Simulation summary

r²SCAN+rVV10 predicts that the reaction Mg-O-H* + LaCp3 → Mg-O-La(C5H5)2* + CpH (next cycle's ligand exchange; following O-H* + MgCp2 → O-Mg(C5H5)* + CpH and then O-Mg(C5H5)* + H2O → O-Mg(OH)* + CpH; the grafted Mg is bonded to two O and one OH of the surface) on α-cristobalite SiO₂(101) slab with 4.9 single Si–OH groups per square nanometer of surface (1.63 nm² cell) (remark: the reference surface relaxed to a lower form; the starting fragment isn't quite the equation's) has a slab HOMO energy vs. vacuum after reaction (any gas-phase product removed) of -5.53 eV, a lowest unoccupied orbital energy of the slab on the vacuum scale after the step, once any gaseous product has left of -1.63 eV and a difference in surface-normal dipole per cell, reacted surface without any gaseous product minus the step's starting surface (positive towards the vacuum) of -0.14 e Å.